First-principles data

Calculations on TaNbN2 (space group #44) with GGA-PBEsol yield a computed band gap E_g of 0.48 eV.